First-principles data

polar orthorhombic (Pca21) Hf0.5Zr0.5O2 with Mg on 3.12% of the cation sites and compensating vacancies on 1.56% of the O sites, (111) film at -3% biaxial strain, one quasi-random Zr16Hf15MgO63 cell, uniform polarization reversal through the tetragonal structure / r2SCAN (remark: not checked against measurements; the tetragonal structure is no minimum here, so the path may pass by others) / switching barrier: 28.7 meV per formula unit / energy of the reversed state relative to the start, with the dopants left in place: 15.1 meV per formula unit / spontaneous polarization (half the charge switched along c): 51.4 μC/cm²
wurtzite Al0.67Sc0.33N carrying Mg on the cation sublattice at 4.17% site occupancy and O on the anion sublattice at 4.17% site occupancy, zero pressure, single Al30Sc16Mg2N46O2 SQS realization, uniform (no nucleation or domain walls) switching through the layered hexagonal structure / HSE06 on r2SCAN+rVV10 geometries (remark: not checked against measurements) / switching barrier: 69.2 meV per formula unit